DFT results

Al-terminated NiAl(100) slab with one Ru atom substituted for Al in its uppermost atomic plane
functional: rev-vdW-DF2
Ru height above the topmost atoms of the clean surface: 0.08 angstrom
Ru offset from the lattice site: 0.08 angstrom
shortest Ru–Al distance: 2.61 angstrom
shortest Ru–Ni distance: 2.65 angstrom
Ru Bader charge: -1.24 e
maximum relaxation distance of any host atom: 0.28 angstrom